DFT results

With r2SCAN on HSE06 geometries, we obtain for rhodium at an interstitial site (Rhᵢ) in alpha-GaN (charge +1, spin 1, about C3v symmetry, nucleus: Ga with 4 N at 1.92 to 2.02 Å and 1 Rh at 2.60 Å, 2.6 Å from the atom with the most spin, mean of 3 alike) (remark: the isotropic part lacks core polarization; in a test radical the isotropic part was over 25% off the all-electron value) a ⁶⁹Ga isotropic hyperfine coupling of -5.83 MHz and an axial hyperfine coupling constant b of ⁶⁹Ga (with A∥ = a + 2b) of -0.43 MHz.